Calculated properties

With r2SCAN meta-GGA, we obtain for the molybdenum palladium copper hydride MoPd3Cu2H [P4/mmm] a density of 10.61 g/cm³, a cohesive energy of 4.07 eV/atom and a states at Fermi level of 0.452 per eV per atom.
Calculations on the rubidium lead fluoride Rb2PbF4 [I4/mmm] with r2SCAN+rVV10 yield a density of 4.75 g/cm³, an energy above competing phases of 84 meV/atom and a cohesive energy of 3.90 eV/atom.
Calculations on the cesium sodium scandium hydride Cs2NaScH6 [Fm-3m] with r2SCAN+rVV10 yield a density of 3.17 g/cm³, an energy above competing phases of 25 meV/atom and a cohesive energy of 2.50 eV/atom.
With r2SCAN meta-GGA, we obtain for intermetallic LiCo2Al4 [P4/mmm] a density of 4.13 g/cm³, a cohesive energy of 3.90 eV/atom and a states at Fermi level of 0.491 per eV per atom.